{"formula": "TlBiTi2O6", "sg": "R3m", "xc": "DFT (r2SCAN)", "enthalpy of formation [eV per atom]": -2.4}
{"formula": "tetragonal CuAu2TaTe4", "sg": "P-42m", "xc": "DFT (r2SCAN)", "volume per atom [A^3/atom]": 29}
{"formula": "rock-salt PbTe", "sg": "Fm-3m", "case": "temperature: 600, bands: hse06, carriers: holes, doping: 19", "xc": "phonons at Γ and the response to a field (r2SCAN+rVV10)", "static permittivity entered in the AMSET transport calculation": 275.4, "effective polar optical phonon energy ħω_po [meV]": 15}
{"formula": "Fe3Ni2Cu3", "sg": "P4/mmm", "xc": "DFT (r2SCAN)", "volume per atom [A^3/atom]": 11}
{"formula": "rock-salt MgSe", "xc": "DFT (r2SCAN)", "volume per atom [A^3/atom]": 20}
{"formula": "SrLaZrTaO4N2", "sg": "P21", "xc": "DD-RSH-CAM with spin-orbit coupling", "calculated DD-RSH-CAM minimum direct gap minus fundamental gap [eV]": 0.02}
{"formula": "LuCuZnAs2", "sg": "P2/m", "xc": "DFT (r2SCAN)", "shear modulus μ [GPa]": 46, "E-modulus [GPa]": 119}
{"formula": "tetragonal Pd4Cu3H3", "sg": "I4mm", "case": "spin-orbit: if heavy", "xc": "linear response in r2SCAN", "electron-phonon coupling constant λ": 0.33}
{"formula": "SrSe3", "sg": "Aea2", "xc": "hybrid DFT (HSE06)", "calculated smallest direct band-gap energy Eg,dir [eV]": 1.08}
{"formula": "monoclinic BaMg2Ga2N4", "sg": "Cm", "xc": "hybrid DFT (HSE06)", "volume per atom [A^3/atom]": 13}
{"formula": "rhombohedral La2Cd17", "sg": "R-3m", "xc": "DFT (r2SCAN)", "mean interband contribution to Im ε between 800 and 2500 nm": 55.1, "volume-normalized absorption cross-section of a small spherical particle in water, averaged over λ = 700–1350 nm [μm² per μm³]": 3.4, "volume-normalized absorption cross-section of a small spherical particle in water, averaged over λ = 400–700 nm [μm² per μm³]": 12.0}
{"formula": "orthorhombic ordered Hf0.5Ti0.5O2(100)", "sg": "Pbcn", "xc": "DFT (r2SCAN)", "surface energy σ [J m-2]": 1.3}
{"formula": "rhombohedral K5Ba2Te3", "sg": "R3m", "xc": "r2SCAN+rVV10", "theoretical density [g cm⁻³]": 2.50, "energy above the lowest-energy combination of other phases [meV per atom]": 98, "E_coh per atom [eV per atom]": 2.77, "DOS(EF) [per eV per atom]": 0.30}
{"formula": "cubic RbBiO3", "sg": "Pm-3m", "xc": "DFT (r2SCAN)", "vF (rms) [10⁵ m/s]": 2.64, "plasma frequency along the a axis [eV]": 2.52, "b-axis plasma energy ħω_p [eV]": 2.52, "ωp,c [eV]": 2.52}
{"formula": "Ta4CN3", "sg": "P-6m2", "xc": "DFT (r2SCAN)", "resistivity ρ at 300 K [μΩ-cm]": 25}
{"formula": "CO2", "sg": "Pa-3", "case": "(211) surface", "xc": "r2SCAN+rVV10", "surface energy σ [J m-2]": 0.1}